Compound & Symmetry & Method & Density of states at the Fermi energy including spin-orbit interaction [per eV per atom] \\
\hline
CeOsSi & P4/nmm & r2SCAN & 0.97 \\